DFT results

[DFT-r2SCAN] ZrCuGe (space group I4/mmm): formation energy = -0.6 eV/atom
[r²SCAN+rVV10] monoclinic C4H8B8N2 (space group C2/c): formation energy = 0.0 eV/atom
[DFT-r2SCAN] monoclinic Li2HfS3 (space group C2/c): formation energy = -1.7 eV/atom
[DFT-r2SCAN] Sc4RuPt3 (space group I4/mmm): formation energy = -1.2 eV/atom
[DFT-r2SCAN] orthorhombic RhSn3 (space group Cmce): formation energy = -0.3 eV/atom
[DFT-r2SCAN] orthorhombic Hf3Pd2Si3 (space group Cmcm): formation energy = -0.9 eV/atom
[DFT-r2SCAN] orthorhombic CaLaCu (space group Cmcm): formation energy = -0.1 eV/atom
[r²SCAN+rVV10] C15H12AuNO2 (space group P-1): formation energy = 0.0 eV/atom
[DFT-r2SCAN] orthorhombic Ti7Zn2In3 (space group Fmmm): formation energy = -0.2 eV/atom
[DFT-r2SCAN] tetragonal La2PdO2 (space group I4/mmm): formation energy = -2.7 eV/atom
[r²SCAN+U] monoclinic Ca3Fe2TiO8 (space group P21): formation energy = -2.8 eV/atom
[DFT-r2SCAN] tetragonal Ca2Ni3CuSi4 (space group P-4m2): formation energy = -0.6 eV/atom
[DFT-r2SCAN] ScPdZn2 (space group Cmcm): formation energy = -0.6 eV/atom
[DFT-r2SCAN] monoclinic Gd4TiO4Te4 (space group C2/m): formation energy = -2.7 eV/atom
[DFT-r2SCAN] AgGeS2 (space group Pmn21): formation energy = -0.2 eV/atom
[DFT-r2SCAN] orthorhombic NpTa2N4 (space group Cmcm): formation energy = -1.5 eV/atom
[r²SCAN+rVV10] monoclinic Cs3PmTm2Te6 (space group C2/m): formation energy = -1.6 eV/atom
[DFT-r2SCAN] trigonal NaLi2AcAs2 (space group P-3m1): formation energy = -1.1 eV/atom
[DFT-r2SCAN] tetragonal Ti2MoB2 (space group P4/mbm): formation energy = -0.7 eV/atom
[DFT-r2SCAN] Sr2Au6ZnSn (space group C2/m): formation energy = -0.5 eV/atom
[DFT-r2SCAN] monoclinic MnCrVS4 (space group Cm): formation energy = -1.1 eV/atom
[r²SCAN+rVV10] Cs2RhOCl5 (space group Cmcm): formation energy = -1.5 eV/atom
[DFT-r2SCAN] rhombohedral Sc2Ni3Ge (space group R-3m): formation energy = -0.6 eV/atom
[r²SCAN+rVV10] monoclinic MgIBr (space group C2/m): formation energy = -1.5 eV/atom